Formula; Symmetry; Case; Method; Remark; Result
ScFe4Si2; P4_2/mnm; (001) surface, 5.6 Å slab; HISS; -; "electronic density of states near the Fermi level (within about 0.2 eV) 0.305 states/eV per atom; spin polarization P close to the Fermi level 25.85 %; highest spin magnetic moment among all atomic sites 2.994 μ_B"
Zr2PdGa; P4/mmm; -; DFT-LDA; -; electronic density of states near the Fermi level (within about 0.2 eV) 0.706 states/eV per atom
MgV4S8; F-43m; (001) surface, 9.7 Å slab; HLE16; -; IP 7.46 eV
Pb2CdSSe2; I4mm; -; r2SCAN+SOC; doubtful: the gap is so narrow that the bands may be crossed or inverted; calculated electronic band gap 0.11 eV